Computed values

Task: estimate the r2SCAN+rVV10 result for the (110) surface plane of orthorhombic Be$_2$TeSe (space group Pna2$_1$).
Answer: specific surface energy 0.57 J/m²

Task: estimate the r2SCAN result for the (101) surface of Nb6Si5 (space group Ibam).
Answer: specific surface energy 2.11 J/m²

Q: What does r2SCAN give for the (121) surface plane of alpha-NbBiO$_4$?
A: The specific surface energy is 0.72 J/m².

Task: estimate the r2SCAN result for the (001) surface plane of orthorhombic Tm$_2$HfN$_3$ (thulium hafnium nitride) (space group Immm).
Answer: specific surface energy 1.40 J/m²

Task: estimate the r2SCAN result for the (11-20) surface plane of rhombohedral intermetallic Sc$_3$Ru$_4$Sn (space group R3).
Answer: specific surface energy 1.62 J/m²

Task: estimate the r2SCAN+rVV10 result for the (100) surface plane of tetragonal InAgGeSe$_4$ (space group I-4).
Answer: specific surface energy 0.71 J/m²

Q: What does r2SCAN+D4 give for the (110) surface of (BF3)(CF4)2(SeF4) (space group P1)?
A: The specific surface energy is 0.07 J/m².

Q: What does r2SCAN give for the (511) surface plane of orthorhombic Be$_7$GeN$_6$ (space group C222) (remark: may be polar)?
A: The specific surface energy is 1.91 J/m².

Q: What does r2SCAN+rVV10 give for the (01-18) surface plane of rhombohedral BiIrSe$_2$ (bismuth iridium selenide) (space group R-3m)?
A: The specific surface energy is 0.67 J/m².

Task: estimate the r2SCAN result for the (112) surface plane of orthorhombic AlMg$_2$Y$_2$LiB$_{12}$ (space group Pmm2).
Answer: specific surface energy 1.95 J/m²

Task: estimate the r2SCAN result for the (100) surface plane of orthorhombic Sc$_3$TcC$_4$ (scandium technetium carbide) (space group Immm).
Answer: specific surface energy 2.30 J/m²

Q: What does r2SCAN give for the (10-10) surface of NiAs-type FeN (space group P63/mmc)?
A: The specific surface energy is 1.35 J/m².

Task: estimate the r2SCAN result for the (10-14) surface plane of rhombohedral BaMgNi$_2$O$_6$ (barium magnesium nickel oxide) (space group R-3) (no spin).
Answer: specific surface energy 1.27 J/m²

Q: What does r2SCAN give for the (10-10) surface of CuSCN (space group P63mc)?
A: The specific surface energy is 0.15 J/m².

Task: estimate the r2SCAN result for the (113) surface plane of tetragonal intermetallic BaCaTl$_6$ (space group P4/mmm).
Answer: specific surface energy 0.44 J/m²

Q: What does r2SCAN give for the (10-11) surface plane of hexagonal PdPtSi (palladium platinum silicide) (space group P-62m)?
A: The specific surface energy is 1.66 J/m².